DFT results

| Crystal | System | Theory | Remark | Result |
|---|---|---|---|---|
| GaEt3 adsorbed on bare Si0.5Ge0.5(100), with buckled dimers (p(2×2)) | coverage 0.82 per nm², reacted: split into GaC4H10 (on Ge) and C2H5 (on Si), 1 Ga-C bond opened | r2SCAN+rVV10 | this method missed its lab check; one random arrangement of the alloy; other products may be lower | E_ads for reactive adsorption from the gas phase (negative if exothermic) -2.90 eV |
| initially clean Ge(100)-p(2×2) with buckled dimers after adsorption of 6.3 Br atoms per nm² | reaction 1/2 Br2(g) → Br(surface), 1.28 nm^2 surface supercell | rev-vdW-DF2//r2SCAN+rVV10 | r2SCAN+rVV10 missed its lab check on metals | mean differential reaction energy over the range from zero to this coverage -1.71 eV; interval-averaged reaction energy (coverage from 4.7/nm² to the current coverage) -1.74 eV |
| amorphous InGaZnO4 (cooled at 3 K/ps) | In atom (bonded to 5 O; 3.90 Å from the defect) at an O vacancy holding two H (charge 0; as two H on metals; the missing O was bonded to 1 In, 1 Ga and 2 Zn; nearest metals Ga at 1.9 Å, Zn at 2.2 Å, In at 2.4 Å, Zn at 2.5 Å and Ga at 3.5 Å) | r2SCAN meta-GGA | not checked against measurements; a learned potential made the glass; with the core hole its sign may differ | initial-state In 1s binding energy relative to the average for indium in the defect-free film 0.28 eV; initial-state indium 1s core-electron binding energy minus that of the same atom without the defect -0.28 eV |
| Sc(N(CH3)2)3 adsorbed on Al/Sc-terminated Al3Sc(111) | - | rev-vdW-DF2 | this method missed its lab check on binding energies | harmonic Gibbs free energy of adsorption at 10 Pa and 200 °C -1.16 eV; harmonic Gibbs free energy of adsorption at 10 Pa and 300 °C -0.83 eV; harmonic Gibbs free energy of adsorption at 10 Pa and 400 °C -0.51 eV |
| Si dangling bond with two N and one O back bonds near the Si(001)/Si4O5N2 interface | 1.9 Å into the amorphous Si4O5N2 from interface 1, total charge 0, reaction: Si-H + HCl → Si-Cl + H2 | RPBE | one path at one site in one model; not checked against measurements | forward activation energy 1.82 eV; activation energy for the reverse reaction, E_a,r 2.10 eV; energy of reaction (final minus initial state) -0.28 eV |
| BHN(C(CH3)(NCH3))(CH3)* on Ir(111) | - | optB88-vdW//rev-vdW-DF2 | the same calculation in rev-vdW-DF2 missed its lab check; some starts fell apart, so it may be short-lived | ΔE_f [BH3(g)/NH3(g)/CH4(g)/H2(g) reference] 0.64 eV |
| antimonselite (Sb2Se3) | Si at the Sb position, 4c Wyckoff site, 5 Se neighbors, mean distance 2.84 Å | r2SCAN+rVV10 with HSE06 band edges | this method missed its lab check | lowest charge state that is stable -1 e |
| the reaction Ta(NH)Br4* → TaNBr4* + H* on N-terminated ε-TaN(10-11) | - | harmonic transition-state theory on r2SCAN+rVV10//rev-vdW-DF2 | the same calculation in rev-vdW-DF2 missed its lab check on barriers | log10 k_f(200 °C) in s⁻¹ 3.1; log10 k_f(300 °C) in s⁻¹ 4.9; log10 k_f(400 °C) in s⁻¹ 6.1; lg(k_rev/s⁻¹) at 300 °C, site-normalised, unit coverages -3.9 |